Calculated properties

A defect pair of a substitutional C dopant and a substitutional Bi dopant (CSi–BiSi) in Si (charge 0, spin 1/2, about C3v symmetry, nucleus: Si with 4 Si at 2.35 to 2.36 Å, 3.45 Å from the atom with the most spin, mean of 3 alike) was studied in DD-PBE0 on HSE06 geometries (remark: the isotropic part lacks core polarization), where its ²⁹Si a_iso equals -11.0 MHz and its anisotropic ²⁹Si hyperfine constant b (A∥ = a + 2b) equals -0.76 MHz. Within CCSD(T)//ωB97X-D3(BJ), the gas-phase proton-transfer reaction MoH₃Cl + H₂ → MoH₄ + HCl (remark: the same calculation in ωB97M-V missed its lab check on activation energies; the saddle lies below the separated products; its basis overbinds saddles with such heavy atoms, so the barrier is probably too low) is found to have an activation enthalpy at 298 K relative to the separated reactants on the triplet surface of 128.9 kJ/mol. A Ba atom occupying a Hf lattice site (BaHf) in monoclinic HfO₂ (P2₁/c, #14) (charge -1, spin 1/2, about C1 symmetry, nucleus: Hf with 7 O at 2.00 to 2.75 Å, 2.75 Å from the atom with the most spin) was studied in r²SCAN on HSE06 geometries (remark: this charge is never the stable one; the isotropic part lacks core polarization), where its isotropic hyperfine coupling constant of ¹⁷⁷Hf equals -14.5 MHz and its ¹⁷⁷Hf anisotropic hyperfine parameter b (A∥ = a + 2b) equals 0.29 MHz. Within rev-vdW-DF2 with HSE06 band edges, a F atom occupying an As lattice site (FAs) in ordered AlSb₀.₇₅As₀.₂₅ (P-43m, #215) (ordered structure, atoms exchanged with the bulk elements) (remark: not checked against measurements) is found to have a defect formation energy E^f for a mid-gap Fermi level of -1.43 eV and a defect charge state q (EF at midgap) of 0.00 e. interstitial H in amorphous In-Sn-Zn oxide (In:Sn:Zn = 4:1:1) (mean over sites) was studied in DFT (r2SCAN) (remark: a learned potential made the glass; not checked against measurements), where its lowest single-hop oxygen-to-oxygen proton migration barrier, charge +1 equals 0.56 eV. Hf hopping between interstitial positions in GaP (path: the lowest for long-range travel, charge +4) was studied in DFT (r2SCAN) (remark: not checked against measurements), where its diffusion barrier at -1.5% volume change under isotropic (hydrostatic) strain equals 2.340 eV, its diffusion barrier at +1.5% volume change under isotropic (hydrostatic) strain equals 2.312 eV, its migration energy at -2% biaxial strain in the (001) plane for the most favorable orientation equals 2.325 eV, its migration energy at +2% biaxial strain in the (001) plane for the most favorable orientation equals 2.282 eV, its diffusion barrier for the most favourable orientation under uniaxial [110] loading, strain -1% equals 2.284 eV and its diffusion barrier for the most favourable orientation under uniaxial [110] loading, strain +1% equals 2.277 eV. the isolated neutral Ta–Hg diatomic system (lowest-energy state found, ratio of the interatomic potential to the unscreened nuclear repulsion) was studied in scalar-relativistic r²SCAN (remark: not checked against measurements; lacks spin-orbit coupling, which matters here), where its screening function Φ(R = 2 Å) equals 0.000102, its screening function Φ(R = 2.2 Å) equals 3.81e-05, its screening function Φ(R = 2.4 Å) equals 6.99e-06, its screening function Φ(R = 2.6 Å) equals -6.08e-06 and its screening function Φ(R = 2.8 Å) equals -1.19e-05. The reaction Mg-O + H2 → Mg-H + H-O of one molecule with one Mg-O bond in amorphous MgSiO3 (at one 2.01 Å bond picked for a low transition state, with the attacked Mg bonded to 4 O, and the leaving O to 1 Si and 3 Mg at angles of 88°, 91° and 122° to the bond) was studied in PBE0-D3(BJ) on r²SCAN+rVV10 geometries (remark: barely checked against measurements; a learned potential made the glass; other bonds change too; probably about 0.2 eV too low, to judge by coupled cluster on molecules; the search is unsure in glasses with a metal; includes a lasting rearrangement of the glass; a higher saddle may lie on the way), where its ΔE‡ (relative to the separated gas molecule and glass) equals 1.06 eV. the wet-etch step in which H₃PO₄ in water breaks the Zr-O bond of the ZrO₂ cluster model Zr(OH)₃-OZr(OH)₃ (no further explicit waters, etchant at 1 mol/L, a path on which the metal first binds the new group) was studied in ωB97M-V/SMD//B3LYP-D4 (remark: this method missed its lab check; includes the metal's uptake of water; the metal may hold too few waters; forms with a further bridge, which can be much lower, were left out), where its electronic energy change on forming the reactant complex from the isolated reactants equals -82.2 kJ/mol, its electronic energy of the Zr–O bond-forming first transition state with respect to the separated reactants equals -82.5 kJ/mol, its electronic energy of INT1 (scissile bond intact, new group other than water bound to the metal) relative to the isolated reactants equals -94.2 kJ/mol, its ΔE_elec of the H-transfer transition state TS2 vs. separated reactants equals -90.9 kJ/mol, its electronic energy of the second intermediate (bond intact, new non-water ligand on the metal) relative to separated reactants equals -144.0 kJ/mol and its electronic energy of the hydrogen-transfer transition state (TS3) referenced to the infinitely separated reactants equals -107.9 kJ/mol. Within HSE06+D3(BJ), S_O near the a-HfO₂/monolayer MoS₂ interface (d = 0.9 Å from interface 2 into a-HfO₂, local coordination 3 × Hf) (remark: one site in one model; a metastable level; a nearby site is lower; a lower state of another sort isn't counted; includes a wider rearrangement of the stack; this method missed its lab check; includes rebonding) is found to have an optical charge transition level from +1 to +2 with respect to the VBM of single-layer MoS₂, positive upward of 0.43 eV, a reorganization energy in the final charge state, q = +1 → +2 of 1.69 eV and an offset ΔQ of the potential energy minima in the configuration coordinate diagram, +2/+1 of 15.1 amu^½ Å. Within rev-vdW-DF2, the reaction Zr(CH3O)(MeCp)2(CH3)* → Zr(cyclo[C(CH2)CHCHCHCH])(CH3O)(MeCp)(CH3)* + H* on Al-terminated D023-ZrAl3(110) (remark: this method puts whole depositions too far uphill) is found to have a reaction energy with each species adsorbed separately of -0.02 eV. A C atom (in C16H40N4Ta, which has no bond to the surface; bonded to 3 H and C; one of 9 alike) of reacted Ta(NtBu)(NEt2)3 (turned into C16H40N4Ta (with H from the slab, with no bond to the surface)) on 1 ML H(fcc)/Ru(0001) (surface coverage 0.63 nm⁻²) was studied in r²SCAN ΔSCF on r²SCAN+rVV10 geometries (remark: not checked against measurements; other products may be lower), where its initial-state part of the C 1s shift (relative to C bonded to 3 H and C in gaseous Ta(NtBu)(NEt2)3, a mean over 9 such atoms, after adding the adsorbate-free surface's work function) equals 1.94 eV. Within r²SCAN+rVV10, an MFM capacitor at V = 0 (film: Pca21 ZrO₂ (001), both electrodes: W (110)) (8 cation planes thick, bcc W strained to fit the film, abrupt single-domain model, polarization counted from cubic fluorite, with 1/2 H added for each outermost cation at its top interface, polarized toward the top interface) (remark: not checked against measurements) is found to have a zero-field surface-normal polarization of the local structure at mid-thickness (cubic fluorite taken as P = 0) of 55.3 μC/cm², a D-field in the middle of the film of 55.7 μC/cm², an out-of-plane strain εzz in the middle of the film (vs. bulk at the same in-plane lattice constants) of -0.2 % and an average out-of-plane polar cation–anion displacement in the bulk of 0.29 angstrom. A Zn atom (with a share of the trapped electrons; neighbours O at 2.01, 2.07 and 2.09 Å; nearest metal Zn at 2.61 Å; 1.6 Å from the defect) at an O vacancy (charge 0; the missing O was bonded to 4 Zn; nearest metals Zn at 1.6 Å, Zn at 1.7 Å, Zn at 1.8 Å, Zn at 2.0 Å and Zn at 3.4 Å) in non-crystalline In-Zn oxide of metal composition In:Zn = 1:5 was studied in DFT (r2SCAN) (remark: such values missed their lab check; a learned potential made the glass), where its ⁶⁷Zn quadrupole coupling constant (C_Q) equals -11.5 MHz and its η (EFG) equals 0.15. An In atom (bonded to 5 O; to 6 O without the defect; 2.47 Å from the defect) at an O vacancy (charge +2; the missing O was bonded to 3 In and 1 Zn; nearest metals In at 2.5 Å, In at 2.6 Å, Zn at 2.7 Å, In at 2.9 Å and In at 3.4 Å) in amorphous indium gallium zinc oxide with an atomic ratio of In:Ga:Zn = 3:1:1 was studied in LAK on r²SCAN geometries (remark: such values missed their lab check, which had only other elements; a learned potential made the glass), where its C_Q (e²qQ/h) of ¹¹⁵In equals 194 MHz. Within r²SCAN on HSE06 geometries, a defect pair of a Sc atom occupying a Zr lattice site and a Cl atom occupying an O lattice site (ScZr–ClO) in monoclinic ZrO₂ (charge -1, spin 1/2, on the O site with 3 Zr at a mean 2.09 Å, about C1 symmetry, nucleus: Zr with 7 O at 2.07 to 2.28 Å, 3.14 Å from the atom with the most spin) is found to have an atomic spin population (Voronoi partitioning) of 0.172 electrons. The Cl adatom on the (111) surface of Ir (Fm-3m, #225) (close-packed B step (triangular riser) of the non-reconstructed (332) vicinal face, 12.5 Å terrace width, Cl line density 1 per 8.1 Å of step) was studied in DFT-PBEsol (remark: the same calculation in r2SCAN+rVV10 missed its lab check), where its step binding energy (most stable step site vs. most stable terrace site, positive if the step is favored) equals 0.58 eV, its step energy change Δβ per unit length (Cl moved from terrace to step) equals -71 meV/Å, its log₁₀(θ_step/θ_terrace) for the most favorable step and terrace sites in the dilute Boltzmann limit at 25 °C equals 9.8, its log₁₀(θ_step/θ_terrace) for the most favorable step and terrace sites in the dilute Boltzmann limit at 200 °C equals 6.2 and its log₁₀(θ_step/θ_terrace) for the most favorable step and terrace sites in the dilute Boltzmann limit at 400 °C equals 4.4. Within harmonic transition-state theory on RPBE//rev-vdW-DF2, the reaction AlH(CH3)2* → AlH(CH3)* + CH3* on Al-terminated Al3Ti(110) precovered with 3.6 N(CH3)2 per nm² (1.4 nm² cell) (remark: the layer rearranges into a higher form than its reference, and a lower one may exist; an adsorbed state may be short-lived; it may split as it lands; the saddle has no imaginary mode on a rigid slab) is found to have a log10 of the rate constant of the forward reaction in s⁻¹ at 200 °C of 11.3, a log10 of the rate constant of the forward reaction in s⁻¹ at 300 °C of 11.4 and a log10 of the rate constant of the forward reaction in s⁻¹ at 400 °C of 11.5. silicon-doped AlSb (F-43m) with a dopant concentration of 5.4×10²⁰ atoms/cm³ (3.12% of the antimony replaced) (regular array of uncharged dopant atoms, r2SCAN+rVV10-optimized cell of the undoped host, spin-orbit effects omitted) was studied in HSE06 on r²SCAN geometries (remark: not checked against measurements), where its distance of EF below the VB edge (undoped host, equal number of holes, jellium countercharge) equals 0.180 eV. Within RPBE//r²SCAN+rVV10, the reaction O-H* + HfCp(NMe2)3 → O-Hf(C5H5)(NMe2)2* + HNMe2 (first ligand exchange) on hydroxylated hexagonal La2O3(0001), with 10.0 OH per nm² (1.20 nm² cell) (remark: not checked against measurements; includes a rearrangement of the surface) is found to have a reactant adsorption energy (negative if bound) of 1.37 eV. A Tc atom occupying an Al lattice site (TcAl) in AlN (μ_tot(q = 0) = 4 μB, μ_tot(q = -1) = 5 μB, q = 0 in a metastable atomic configuration) was studied in hybrid DFT (HSE06), where its generalized coordinate change ΔQ, charge states 0/-1 equals 2.04 amu^½ Å and its max. atomic displacement, 0/-1 equals 0.26 angstrom. the aqueous cleavage of the B-N bond of B(NH₂)₂-NHB(NH₂)₂ (a cluster model of boron nitride) by water, assisted by H₃PO₄ (associative pathway, second alternative to the lowest one located, 3 additional explicit waters, etchant concentration 1 mol/L) was studied in ωB97M-V/SMD//B3LYP-D4 (remark: this method missed its lab check), where its ΔG‡ at 25 °C (maximum rise in G from the reactants or any prior minimum) equals 70.5 kJ/mol. wurtzite-structure GaN containing 4.17 at.% beryllium and 4.17 at.% silicon relative to total cations (fully relaxed, single Ga₄₄Be₂Si₂N₄₈ SQS, single domain) was studied in r²SCAN+rVV10 (remark: not checked against measurements), where its e33 equals 0.75 C/m², its e31 equals -0.42 C/m², its e15 equals -0.28 C/m² and its effective thin-film piezoelectric coefficient e31,f equals -0.60 C/m². Within r²SCAN molecular dynamics, one impact of a neutral 25 eV Ar atom on OH/NH-terminated β-Si₃N₄(0001) (6.0 and 6.0 nm⁻², respectively) (0° incidence, aim 0.1 Å from the highest Si atom, line of flight 0.96 Å from O at +1.2 Å and 1.84 Å from H at +1.1 Å relative to the top, T_slab = 0 K) (remark: not checked against measurements; the total energy wasn't well conserved; one trajectory, not a mean) is found to have a reflected Ar kinetic energy of 4.60 eV and a final-to-initial energy ratio of scattered Ar of 18.4 %.